First-principles data

Q: What does HSE06+D3(BJ) give for a neutral sulfur vacancy (VS) (site 3 of 10) in Hf2ZrSn2S10 (Cm, monoclinic) (30-atom simulation cell, with respect to the elemental phases) (remark: doubtful: it includes the strain energy of another functional's geometry)?
A: The E_form is 3.12 eV.